Simulation summary

formula; space group; functional; remark; ΔEf [eV/atom]
Au₂BaY; P4/mmm, No. 123; DFT-HSE06; -; -0.75
Cl₄CsMgRb; I4mm, No. 107; PET-OMat-S (machine-learned potential); -; -2.11
BaBeGeO₄; Cm, No. 8; DFT-HSE06; -; -2.56
RbAuC2; P42/mmc; DFT-PBEsol; -; 0.27
La2RuAlO6; R-3; MACE-MPA-0 (machine-learned potential); -; -2.83
MgTaCo2; P4/mmm; DFT-PBEsol; -; -0.13
ordered InSb₀.₂₅As₀.₇₅; Pm-3m, No. 221; SCAN+rVV10; -; -0.04
AlCd₂N₄P; Pmn2₁, No. 31; DFT (LDA); doubtful: it includes the strain energy of another functional's geometry; -0.71